Calculated properties

When the (101) facet of monoclinic GaAu2Te3 (Cc) is calculated with learned potential, on a structure that it relaxed and DFT didn't, the OH adsorption energy from a machine learning potential (structure relaxed with that potential, not DFT) is 0.25 eV.